1. bare NbN(100), 0.78 nm² cell: r2SCAN+rVV10 electron work function 3.18 eV
2. niobium metal (Im-3m), freestanding NW (wire axis ∥ [100], D = 2.05 nm), 60 atoms per repeat: RPBE on rescaled r2SCAN geometries (remark: this method missed its lab check on elements' work functions) Φ 3.82 eV
3. Re (P63/mmc), free-standing 0.74 nm diameter [0001] nanowire, 13 atoms per repeat: PBEsol on rescaled r2SCAN geometries (remark: this method missed its lab check on elements' work functions) Φ 4.43 eV
4. B adatom overlayer on Rh(100), 1.16 nm² cell: rev-vdW-DF2 (remark: the surface itself rearranges; may be far too high, as forms that rebuild the surface were set aside) work function at a coverage of 23.2 per nm² 5.35 eV, average net Bader charge on each adsorbate at 23.2 nm^-2 0.12 e
5. Mo(321) slab with a MoO2 adsorbate layer, 1.11 nm² cell: rev-vdW-DF2 work function at a coverage of 0.9 per nm² 4.48 eV, average net Bader charge on each adsorbate at 0.9 nm^-2 -1.56 e, work function at a coverage of 2.7 per nm² 4.51 eV, average net Bader charge on each adsorbate at 2.7 nm^-2 -1.57 e, work function at a coverage of 3.6 per nm² 4.63 eV, average net Bader charge on each adsorbate at 3.6 nm^-2 -1.46 e
6. TaAs (I41md), free-standing 0.59 nm thick (001) film, 4 atomic layers, unlike faces with the top one Ta-terminated, with 8.4 F atoms/nm² adsorbed in an ordered layer on the top face: RPBE on rescaled r2SCAN geometries (remark: this method missed its lab check on elements' work functions) (Φ_top + Φ_bottom)/2 5.37 eV
7. CuAl2 (I4/mcm), free-standing 4.8 nm thick (110) film, 45 atomic layers, both faces Al-terminated and cut 1.35 Å above the next Al layer: PBEsol on rescaled r2SCAN geometries (remark: this method missed its lab check on elements' work functions) Φ 4.45 eV
8. initially bare ZrN(100) with 1.2 × 10¹⁴ N cm⁻² replaced by O, 0.84 nm² cell: rev-vdW-DF2//r2SCAN+rVV10 electron work function 2.74 eV, Δφ vs. the unmodified surface 0.01 eV
9. tungsten silicide (I4/mmm), freestanding NW (wire axis ∥ [100], D = 2.04 nm), 78 atoms per repeat, as W26Si52: r2SCAN (remark: this method missed its lab check on elements' work functions; magnetic here, unlike the bulk, perhaps spuriously) Φ 4.63 eV
10. tantalum monocarbide (Fm-3m), isolated 1.34 nm thick (100) slab, 6 atomic layers: r2SCAN (remark: this method missed its lab check on elements' work functions) Φ 3.57 eV
11. one In atom on free-standing graphene with a single C vacancy under 4% biaxial tensile strain, where it lands, in a periodic sheet of 71 atoms: r2SCAN+rVV10 WF, atom side 4.60 eV
12. initially bare NiSi(010), in the setting Pnma, whose b is the shortest axis, after adsorbing 21.3 F per nm², 1.13 nm² cell: r2SCAN+rVV10 (remark: a rebuilt layer, which a real surface needn't reach; the starting surface has a lower form) electron work function 5.68 eV, Δφ vs. the unmodified surface 0.90 eV